compound & case & method & remark & result \\
\hline
V_O near the interface of HfO$_2$/SiO$_2$ on Si$_{0.5}$Ge$_{0.5}$(001) pseudomorphically strained to Si & 0.3 Å into the Si0.5Ge0.5 from interface 1, the upper (001) face of Si0.5Ge0.5 against SiO2, total charge 0, reaction: Si-Si + HF → Si-F + H-Si & DFT (r2SCAN) & one path at one site in one model; an end point may not be fully relaxed; the path dips below its start; not checked against measurements & IS energy referenced to the separated reactants, neutral site and gas-phase HF 0.32 eV \\
O vacancy near the interface of SiO$_2$ on Si$_{0.25}$Ge$_{0.75}$(001) at its own lattice constant & 0.1 Å into the Si0.25Ge0.75 from interface 1, total charge 0, reaction: Si-Si + HF → Si-F + H-Si & DFT (r2SCAN) & one path at one site in one model; an end point may not be fully relaxed; the path dips below its start; not checked against measurements & IS energy referenced to the separated reactants, neutral site and gas-phase HF -0.17 eV \\
a regular Si-Si bond near the interface of SiO2 on Si0.75Ge0.25(001) strained to Si & 1.5 Å into the Si0.75Ge0.25 from interface 1, total charge 0, reaction: Si-Si + HF → Si-F + H-Si & RPBE & one path at one site in one model; not checked against measurements & IS energy referenced to the separated reactants, neutral site and gas-phase HF 1.91 eV; E$_{TS}$ − E(site⁰) − E(HF, gas) 1.98 eV; energy change from the isolated neutral site and gaseous HF to the final state 0.34 eV \\
intact Ga–O bond near the interface of amorphous SiO$_2$ on a β-Ga$_2$O$_3$(-201) substrate & 0.0 Å into the β-Ga2O3 from interface 1, total charge 0, reaction: Ga-O + HF → Ga-F + H-O & hybrid DFT (HSE06) & one path at one site in one model; may include a change elsewhere in the stack; not checked against measurements & IS energy referenced to the separated reactants, neutral site and gas-phase HF 0.24 eV; energy change from the isolated neutral site and gaseous HF to the final state 0.41 eV \\
intact Si-N bond near the Si$_3$N$_4$/Si interface on the (001) face & 0.5 Å into the Si from interface 1, total charge 0, reaction: among the atoms of Si-N + HF, a step that breaks F-H and forms Si-F and N-H & RPBE & one path at one site in one model; not checked against measurements & IS energy referenced to the separated reactants, neutral site and gas-phase HF 0.56 eV; energy change from the isolated neutral site and gaseous HF to the final state 0.54 eV \\
near-interface Hf-O bond in amorphous HfO$_2$ on 1L WS$_2$ & 2.2 Å into the amorphous HfO2 from interface 1, total charge 0, reaction: Hf-O + HF → Hf-F + H-O & RPBE & one path at one site in one model; the start was held apart, and is no minimum; not checked against measurements & IS energy referenced to the separated reactants, neutral site and gas-phase HF 1.15 eV \\